amorphous SiO2 film surface with an areal OH density of 4.1/nm², reaction [C4H12NSi]* + Ru(dmbd)(CO)3 → [C4H12NSi]Ru(dmbd)(CO)2* + CO (Ru(dmbd)(CO)3 = tricarbonyl(2,3-dimethylbutadiene)ruthenium) at a full inhibitor layer of bis(dimethylamino)dimethylsilane (bound by SiMe2(NMe2)2 + H* → SiC4H12N* + C2H7N; 2.1 per nm²), 1.45 nm² surface unit cell, gas-phase pressure of 10 Pa / transition-state theory on rev-vdW-DF2//r²SCAN+rVV10 (remark: not checked against measurements; an unconfirmed saddle; one patch of a glass that a learned potential made; the slab has a lower form; with estimated vibrations) / Arrhenius activation energy at 250 °C, relative to the adsorbed state: 1.83 eV / log k (base 10, k in s⁻¹) for the surface reaction from the adsorbed state at 250 °C: -6.6 / log10 of the reverse rate constant in s⁻¹ at 250 °C: 7.6 / decadic logarithm of the reaction probability per incident molecule at 250 °C: -19.6
gaseous NiOF, name: fluorooxonickel / binary-encounter-Bethe (BEB) theory on Hartree-Fock orbitals with an ωB97M-V threshold (remark: not checked against measurements; its ionization threshold is unsure; Hartree-Fock's electronic state may differ from DFT's) / total electron-impact ionization cross section Q_ion(12 eV): 0.00127 Å² / total electron-impact ionization cross section Q_ion(15 eV): 0.112 Å² / total electron-impact ionization cross section Q_ion(20 eV): 0.798 Å² / total electron-impact ionization cross section Q_ion(30 eV): 2.20 Å² / total electron-impact ionization cross section Q_ion(50 eV): 3.76 Å² / total electron-impact ionization cross section Q_ion(70 eV): 4.46 Å²
am-InGaZnO4 with a surface OH concentration of 6.9 per nm², C atom (in C2H6GaO; bonded to 2 H, C and Ga) of the adsorbed product of the step O-GaEt2* + H2O → O-GaEt(OH)* + C2H6 (earlier: GaEt3 binds at O-H and loses Et as C2H6), coverage 0.86 × 10¹⁴ cm⁻² / PBEsol ΔSCF on r²SCAN+rVV10 geometries (remark: not checked against measurements; one small patch, and a learned potential made the glass; the surface is metastable, as it has a lower form; the product may have lower forms) / core-level C 1s binding-energy shift (relative to C bonded to 2 H, C and Ga in gaseous GaEt3): -0.10 eV
Ti–N bond cleavage in Ti(OH)3-NH2 (a cluster model of an oxidized titanium nitride surface) by H3PO4 in aqueous solution, 3 added explicit waters, c(etchant) = 1 mol/L, via initial addition of the new group to the metal / ωB97M-V/SMD//B3LYP-D4 (remark: this method missed its lab check; includes the metal's uptake of water; the metal may hold too few waters) / electronic energy of the reactant complex relative to the isolated reactants: -94.8 kJ/mol / electronic energy change from the separated reactants to the first transition state (forming the Ti-O bond): -90.1 kJ/mol / relative electronic energy of IM1 with the bond uncleaved and a new non-water group on the metal center (separated reactants as zero): -121.4 kJ/mol / TS2 electronic energy referenced to the free reactants (Ti-O bond-forming step): -93.7 kJ/mol / Eel(INT2) − Eel(separated reactants) with the bond intact and a new non-H2O ligand on the metal: -126.2 kJ/mol / TS3 electronic energy referenced to the free reactants (Ti-N bond-breaking and H-transfer step): -69.3 kJ/mol